Compound & Space group & Theory & Modulus of rigidity [GPa] & Young's modulus [GPa] \\
\hline
cubic CuO$_{4}$Re & Fd$\bar{3}$m & r2SCAN meta-GGA & 14.8 & 42 \\
trigonal CaFe$_{4}$O$_{7}$ & P$\bar{3}$ & r²SCAN+U & 68 & 178 \\
Pr2Ni15 & R-3m & r2SCAN meta-GGA & 60 & 159 \\
InSbSe3 & Pnma & r²SCAN+rVV10 & 14 & 37 \\
rhombohedral Hg$_{2}$N$_{2}$Sc$_{3}$ & R$\bar{3}$m & r²SCAN+rVV10 & 61 & 158 \\
orthorhombic Hf$_{3}$LaN$_{8}$Y$_{3}$ & Cmc2$_{1}$ & r2SCAN meta-GGA & 108 & 271 \\
monoclinic H$_{4}$Na$_{2}$O$_{6}$Te & C2/m & r²SCAN+rVV10 & 25 & 64 \\
monoclinic BLaO$_{3}$ & - & r2SCAN meta-GGA & 45 & 119 \\
monoclinic C$_{6}$Nb$_{9}$Sb$_{2}$ & Cm & r2SCAN meta-GGA & 99.4 & 253 \\
tetragonal Cd$_{2}$HgO$_{4}$Zn & I$\bar{4}$ & r2SCAN meta-GGA & 16 & 45 \\
MgCoGaO4 & Imma & r2SCAN meta-GGA & 86 & 225 \\
tetragonal GeHfLi$_{2}$O$_{5}$ & P4/nmm & r²SCAN+rVV10 & 68 & 175 \\